Simulation summary

Q: What does HSE06 give for the complex formed by Al substituting for Hf and Mg substituting for Hf in monoclinic hafnium dioxide (space group P21/c)?
A: The E_bind (isolated defects minus complex) for Al(Hf)′ + Mg(Hf)′′ ⇌ (Al(Hf)–Mg(Hf))′′′ is -0.18 eV.